{"formula": "zinc-blende SiGe", "case": "Zn dopant on a Si site, ordered-alloy cell, N↑ − N↓ equivalent to 1 μB with defect charge -1 and 0 μB with defect charge -2", "xc": "HSE06", "remark": "such values missed their lab check", "effective mode energy in charge state -1, one-dimensional -1/-2 configuration coordinate [meV]": 18, "ΔE_rel at q = -2, initial geometry q = -1 [eV]": 0.15, "Huang-Rhys parameter for charge state -2, from the relaxed geometry of charge state -1": 6.6, "effective mode energy in charge state -2, one-dimensional -1/-2 configuration coordinate [meV]": 22, "emission bandwidth at 0 K for electron capture by a center of charge -1 [eV]": 0.14}
{"formula": "Si2Cl6(ads) → 2 SiCl3(ads) on CoSi2(111) (Si-terminated) with a preadsorbed Cl coverage of 8.1 nm⁻²", "case": "simulation cell of 1.12 nm² in the surface plane", "xc": "rev-vdW-DF2", "remark": "this method missed its lab check on clean surfaces' barriers; the barrier may be too high, as the path starts above the reactants' lowest state; the layer rearranges into a higher form than its reference, and a lower one may exist; only an estimate, as no saddle converged; the clean surface's value is doubtful; further bonds break past the saddle", "transition-state energy relative to that on the clean surface, both referenced to the gas phase [eV]": 4.28}
{"formula": "amorphous Ga-Zn oxide (Ga:Zn = 2:1)", "case": "O atom (bonded to 3 Ga; 3.08 Å from the defect) at an O vacancy (charge 0; the missing O was bonded to 2 Ga and 1 Zn; nearest metals Ga at 1.4 Å, Zn at 1.7 Å, Ga at 1.8 Å, Zn at 3.3 Å and Ga at 3.5 Å)", "xc": "r2SCAN", "remark": "not checked against measurements; a learned potential made the glass; with the core hole its sign may differ", "ΔEB(O 1s, initial state) with respect to the pristine-film O average [eV]": -0.07, "initial-state O 1s core-level shift (CLS) from the same atom's binding energy in the pristine structure [eV]": 0.10}
{"formula": "amorphous indium gallium zinc oxide with an atomic ratio of In:Ga:Zn = 3:1:1", "case": "In atom (bonded to 6 O at 2.04 to 2.33 Å), melt-quench model no. 5, without defects", "xc": "r2SCAN", "remark": "such values missed their lab check, which had only other elements; a learned potential made the glass", "¹¹⁵In quadrupole coupling C_Q (eQV_zz/h) [MHz]": 189, "quadrupolar asymmetry parameter ηQ": 0.21}
{"formula": "Si2N2O", "sg": "Cmc21", "case": "Ti on Si's site, net spin 1 μB at charge -1 and 2 μB at charge -2", "xc": "DD-r2SCAN", "remark": "one charge is never the lowest (negative U); such values missed their lab check", "vertical photoionization energy for electron emission from charge state -2 [eV]": 1.76, "vertical emission energy for radiative hole capture at charge state -2 [eV]": 6.28}
{"formula": "prereaction complex for gas-phase formation of Mo(OH)4Cl and HCl from Mo(OH)3Cl2 and H2O by protonolysis", "case": "2S+1 = 2", "xc": "PBE0-D3(BJ)//ωB97X-D3(BJ)", "remark": "not checked against measurements", "enthalpy at 298 K with respect to the infinitely separated reactants [kJ mol⁻¹]": -49.1}
{"formula": "oxygen-modified β-Si3N4(10-10) (formerly bare, 2 N substituted by 3 O, 0.8 per nm²)", "case": "recoil ejection of Si from the surface, kick along the outward normal to Si, 3 Si-N and 1 Si-O bonds to the surface, 2.20 Å below the highest atom, 1.32 nm² cell at 0 K, one trajectory at 22.26 eV recoil", "xc": "r2SCAN molecular dynamics", "potential energy gained by the system at time 4.44 fs [eV]": 2.12, "potential energy gained by the system at time 9.16 fs [eV]": 4.41, "potential energy gained by the system at time 13.32 fs [eV]": 5.78, "potential energy gained by the system at time 18.73 fs [eV]": 8.17, "potential energy gained by the system at time 23.74 fs [eV]": 9.95, "potential energy gained by the system at time 30.65 fs [eV]": 12.57}
{"formula": "the gas-phase protolysis Ti(CH3)Cl3 + (CH3)3CNH2 → Ti((CH3)3CNH)(CH3)Cl2 + HCl", "xc": "transition-state theory with Eckart tunneling on ωB97M-V//ωB97X-D3(BJ)", "remark": "this method missed its lab check on rates", "log10 of the high-pressure-limit rate constant (cm³ molecule⁻¹ s⁻¹) at 100 °C": -23.3, "log10 of the high-pressure-limit rate constant (cm³ molecule⁻¹ s⁻¹) at 200 °C": -21.6, "log10 of the high-pressure-limit rate constant (cm³ molecule⁻¹ s⁻¹) at 300 °C": -20.5, "log10 of the high-pressure-limit rate constant (cm³ molecule⁻¹ s⁻¹) at 400 °C": -19.7}
{"formula": "HfZrO4", "sg": "Pc", "case": "Ga on Hf's site next to a vacancy of O, on the O site with 2 Hf + 1 Zr neighbours at a mean 2.11 Å, net spin 1 μB at charge -2 and 0 μB at charge -3", "xc": "DD-r2SCAN", "remark": "it has rearranged away from the named sites; such barriers missed their lab check, and real ones can be far lower", "ΔEb for electron capture, q = -2 (classical, from potential energy curves along the configuration coordinate) [eV]": 0.01, "electron capture barrier from Marcus theory (initial charge state -2) [eV]": 0.01}
{"formula": "substitutional C on the Si site near the SiO2/4H-SiC(1-100) interface", "case": "z = 2.7 Å into a-SiO2 (z = 0 at interface 1), bonding neighbors: 4 O", "xc": "HSE06", "remark": "one site in one model", "total spin magnetic moment (q = 0) [Bohr magnetons]": 0.00, "nearest-neighbour distance of the C atom (C–O), q = 0 [angstrom]": 1.389, "atomic charge of C in the intrinsic atomic orbital basis, charge state 0 [e]": 0.81}
{"formula": "amorphous InGaZnO4 slab bearing 6.9 OH per square nanometer of surface", "case": "those unreacted O-H bonds that were held in place (1 per cell) around the step O-H* + O-AlMe2* → (O)2AlMe* + CH4 (earlier: AlMe3 monomer binds at O-H and loses Me as CH4), lateral cell size 1.2 nm²", "xc": "finite-field PBEsol", "remark": "not checked against measurements; one small patch, and a learned potential made the glass; another conformer than in r2SCAN+rVV10; the product may have lower forms; each bond is taken as a local mode", "total integrated IR intensity of their stretching bands after the step (out-of-plane polarization) [km/mol]": 18}
{"formula": "interstitial O near the interface of HfO2/SiO2 on Si(001)", "case": "0.1 Å into the amorphous SiO2 from interface 2, the first interface of SiO2 with HfO2, bonded to 1 Hf + 1 O + 1 Si at charge 0, bonded to 1 Hf + 1 Si at charge -2", "xc": "TASK", "remark": "one site in one model; the defect moves or rebonds away from this site; its depth differs with its charge; the same calculation in HSE06 missed its lab check", "defect effective U parameter centered on charge state -1 [eV]": -2.88}
{"formula": "amorphous indium-zinc oxide (2:1 In:Zn)", "case": "Zn atom (bonded to 4 O at 1.89 to 2.00 Å), melt-quench model no. 7, without defects", "xc": "HSE06 on r2SCAN geometries", "remark": "such values missed their lab check; a learned potential made the glass", "electric quadrupole interaction constant C_Q(⁶⁷Zn) [MHz]": 21.7}
{"formula": "Re + Ir system (two neutral atoms in free space)", "case": "lowest state found, classical two-body scattering using the repulsive portion of V(R), COM collision energy", "xc": "scalar-relativistic ωB97M-V", "remark": "not checked against measurements", "diffusion cross section at 100 eV [Å²]": 5.17, "diffusion cross section at 300 eV [Å²]": 3.58, "diffusion cross section at 1000 eV [Å²]": 2.19, "diffusion cross section at 3000 eV [Å²]": 1.30}
{"formula": "SiCl2CH3 adsorbed on the (131) surface of C54-phase TiSi2 with mixed Si/Ti termination (lattice parameters a < b < c)", "xc": "optB88-vdW//rev-vdW-DF2", "remark": "the same calculation in rev-vdW-DF2 missed its lab check; some starts fell apart, so it may be short-lived", "ΔEf [CH4(g)/SiH4(g)/HCl(g)/H2(g) reference] [eV]": -3.51}
{"formula": "H transfer to the surface (CH2CHCH2* → CH2CCH2* + H*) on the Si-terminated NiSi2(111) slab with a preadsorbed Ni layer of 15.6 atoms nm⁻²", "case": "simulation cell of 1.15 nm² in the surface plane", "xc": "rev-vdW-DF2", "remark": "this method missed its lab check on clean surfaces' barriers", "reaction barrier measured from the adsorbed reactant [eV]": 1.04, "ETS − E(separately adsorbed products) [eV]": 0.15, "transition-state energy relative to that on the clean surface, both referenced to the gas phase [eV]": -0.09}
{"formula": "bare wurtzite ZnO(10-10)", "case": "etch step (*F)(*O)3ZnF → the surface without it + ZnF2(g) (ZnF2 leaving; once the site has reacted with 2 HF), 1.34 nm² cell", "xc": "rev-vdW-DF2//r2SCAN+rVV10", "remark": "not checked against measurements; it's only for a move to another site", "reaction energy to the adsorbed final state, before desorption [eV]": 1.61}
{"formula": "amorphous gallium-zinc oxide (1:2 Ga:Zn)", "case": "O atom (bonded to 4 Zn; 2.61 Å from the defect) at an O vacancy holding two H (charge +2; as one H on metal and a hydroxyl; the missing O was bonded to 4 Zn; nearest metals Zn at 1.8 Å, Zn at 1.9 Å, Zn at 2.1 Å, Zn at 2.4 Å and Zn at 3.4 Å)", "xc": "r2SCAN", "remark": "such values missed their lab check; a learned potential made the glass", "NQCC C_Q for ¹⁷O [MHz]": -3.08, "quadrupolar asymmetry parameter ηQ": 0.79}
{"formula": "Si-C bond-breaking step in wet etching of low-k SiCOH (modeled by the Si(OH)3-CH3 cluster) by aqueous OH⁻", "case": "6 additional explicit water molecules, 1 M etchant, associative mechanism", "xc": "ωB97M-V/C-PCM//B3LYP-D4", "remark": "this method missed its lab check; the change with temperature is unreliable; B3LYP-D4 and ωB97M-V disagree, so the saddle may be misplaced", "log10 of the per-bond transition state theory rate in s⁻¹ at 80 °C in 1 M etchant": -7.1}
{"formula": "RhF6 adsorbed on Si-terminated MnP-type RhSi(011) (axes b < a < c) precovered with 7.6 CH3 per nm²", "case": "simulation cell of 1.58 nm² in the surface plane", "xc": "r2SCAN+rVV10//rev-vdW-DF2", "remark": "the same calculation in rev-vdW-DF2 missed its lab check on clean surfaces; the layer rearranges into a higher form than its reference, and a lower one may exist; the search may have missed a lower arrangement of the layer", "ΔE_ads (negative for stable adsorption) [eV]": -5.40}
{"formula": "a-GeO2", "case": "one NH3 molecule, at one cell's bottleneck, in a ring of 9 Ge and 9 O atoms, centred 2.01 Å from the nearest atom of the undisturbed glass, closest contact H to O 2.07 Å", "xc": "transition-state theory on r2SCAN+rVV10", "remark": "not checked against measurements; a learned potential made the glass; may hold only below about 10^-8 Pa; a lower path may be missing; uncertain by an order of magnitude or more; a real film may be far more permeable", "log₁₀[P/(mol m⁻¹ s⁻¹ Pa⁻¹)] (that cell, dilute gas, 25 °C)": -18.8}
{"formula": "CH3O adsorbed on Mo(321) with a precoverage of 3.6 N(CH3)2 nm⁻²", "case": "simulation cell of 1.11 nm² in the surface plane", "xc": "rev-vdW-DF2", "total net Bader charge summed over the adsorbate atoms [e]": -0.64, "adsorbate-induced work function change [eV]": -0.04, "highest unscaled harmonic adsorbate frequency ω_max [cm^-1]": 2954}
{"formula": "GaN", "case": "Sn dopant on a Ga site paired with a F dopant on a N site, most stable configuration of each charge state", "xc": "r2SCAN", "remark": "the pair may not be bound; its two charges lie on unlike sites or axes; not checked against measurements", "trap level Et − Ev (+/3+) [eV]": 0.70, "pressure dependence of the (+3/+1) level above EV, d(ET − EV)/dP [meV/GPa]": -13, "d(EC − ET)/dp, +3/+1 level [meV/GPa]": 48}
{"formula": "H-covered Ge(111)", "case": "reaction Si(SiH3)4(g) + H* → Si(SiH3)3* + SiH4(g) (exchange with a surface group; the two bonds swap partners) at a surface Ge atom, 1.25 nm² slab cell", "xc": "r2SCAN+rVV10", "remark": "not checked against measurements", "reaction energy after desorption of the gaseous product, relative to the separated reactants [eV]": -0.53}